Calculated properties

With PBE, we obtain for Fe2IrPd in P4/mmm (+1.6% biaxial strain in the (001) plane, other dimensions held) a mean nearest-neighbour distance of 2.645 Å, a shortest bond length from Pd to its first coordination sphere of 2.718 Å and a longest Pd–neighbour distance in the first coordination sphere of 2.796 Å.
Calculations on K2Sn2O3 in I213 (+1.6% biaxial strain in the (111) plane, other dimensions held) with WC (remark: doubtful) yield a CBM effective mass of 0.73 m_e.
With LDA, we obtain for Ni₆FeMn in #123 a heat of formation of -0.04 eV atom⁻¹.
Calculations on MnSbSe2I in C2/m (spins alternating (001) planes) with PBEsol yield a total magnetic moment per atom of 0.00 μ_B/atom.